{"compound": "trigonal Sm18Si4As17", "space_group": "P-3m1, No. 164", "system": "element: Si", "method": "DFT-r2SCAN", "surface energy of the most stable facet and termination [J/m2]": 1.08, "work function Φ for the most stable facet and termination [eV]": 5.32, "exposed Si fraction on the most stable surface (top view) [%]": 84}
{"compound": "SrPtSi", "space_group": "P213", "method": "DFT-r2SCAN", "surface energy of the most stable facet and termination [J/m2]": 0.93, "work function Φ for the most stable facet and termination [eV]": 2.46}
{"compound": "Nb4IrB4", "space_group": "Immm", "system": "element: Ir", "method": "DFT-r2SCAN", "surface energy of the most stable facet and termination [J/m2]": 2.85, "work function Φ for the most stable facet and termination [eV]": 4.51, "exposed Ir fraction on the most stable surface (top view) [%]": 38}
{"compound": "orthorhombic CsBa4LaSi6", "space_group": "Pmmn, No. 59", "method": "r2SCAN+rVV10", "surface energy of the most stable facet and termination [J/m2]": 0.15}
{"compound": "tetragonal Ba5In2NbO10", "space_group": "P4/mmm, No. 123", "method": "DFT-r2SCAN", "surface energy of the most stable facet and termination [J/m2]": 0.63}
{"compound": "orthorhombic Ta2W6CoAl", "space_group": "Pmma, No. 51", "method": "DFT-r2SCAN", "surface energy of the most stable facet and termination [J/m2]": 1.94, "work function Φ for the most stable facet and termination [eV]": 4.61, "exposed Al fraction on the most stable surface (top view) [%]": 62}
{"compound": "Nb2O5", "space_group": "C2/m", "method": "r2SCAN+rVV10", "surface energy of the most stable facet and termination [J/m2]": 0.58}
{"compound": "hexagonal Pt2Si3", "space_group": "P6_3/mmc, No. 194", "system": "element: Pt", "method": "DFT-r2SCAN", "surface energy of the most stable facet and termination [J/m2]": 1.14, "work function Φ for the most stable facet and termination [eV]": 4.97, "exposed Pt fraction on the most stable surface (top view) [%]": 37}
{"compound": "monoclinic Sc3SiB6", "space_group": "P2/m, No. 10", "system": "element: Si", "method": "DFT-r2SCAN", "surface energy of the most stable facet and termination [J/m2]": 1.03, "exposed Si fraction on the most stable surface (top view) [%]": 93}
{"compound": "orthorhombic BaSc4Ru2Sn", "space_group": "Cmcm, No. 63", "method": "r2SCAN+rVV10", "surface energy of the most stable facet and termination [J/m2]": 0.33, "work function Φ for the most stable facet and termination [eV]": 2.10}
{"compound": "tetragonal BaTi10Tc8Ge2", "space_group": "P4/mmm, No. 123", "method": "DFT-r2SCAN", "surface energy of the most stable facet and termination [J/m2]": 0.03, "work function Φ for the most stable facet and termination [eV]": 2.45}
{"compound": "monoclinic TaAgAl", "space_group": "P2/m, No. 10", "method": "DFT-r2SCAN", "surface energy of the most stable facet and termination [J/m2]": 0.88, "work function Φ for the most stable facet and termination [eV]": 4.33}